W3MoS4O4 [Cm] | PET-MAD-S 1.6+D3(BJ) (machine-learned potential) | volume: 15 Å³ per atom
YHo3N4 [Pm-3m] | PBEsol | net magnetic moment: 1.5 μB per atom
insoluble anhydrite (calcium sulphate) | PBEsol | formation energy: -2.3 eV per atom [observed: formation enthalpy = -1434.1 kJ/mol, or -2.4773 eV/atom (insoluble form, 298 K)]
MoB2 [P63/mmc], neutral B vacancy (site 3 of 3), 48-atom cell, Mo-rich | PBE (remark: doubtful) | formation energy: 0.0 eV